rhombohedral Ti5VAlC3 (R3m, no. 160), neutral titanium antisite on the vanadium site, supercell of 40 atoms; PBEsol; mean outward NN displacement Δr around the defect 0.025 angstrom; largest host-atom relaxation distance 0.227 angstrom
hexagonal magnesium diboride; HSE06; density of states within about 0.4 eV of the Fermi energy 0.174 states/eV per atom
Mo4BSi (P4/mcc), (110) surface, 8.1 Å film; r2SCAN; specific surface energy 2.9 J m⁻²
tetragonal Sc2TiZn3(110) surface (P4/mmm, no. 123), film thickness 4.6 Å; GAM; E_vac − EF 3.8 eV
RuAl2 (I4/mmm), Ag substituting for Al, 1 in 18; r2SCAN (remark: doubtful); substitution energy E_sub 2.1 eV
orthorhombic LaIr2SnSb (Cmme, no. 67), germanium at the tin position, 1 out of 6; PBEsol; density of states within about 0.4 eV of the Fermi energy 0.609 states/eV per atom
AgPbAsS3 (P21/c), (001) surface, 3.6 Å film; vdW-DF-C09; valence band maximum below the vacuum level 5.0 eV
W3MoCr2 (P4/mmm), (101) surface, 5.8 Å film; r2SCAN; E_vac − EF 4.2 eV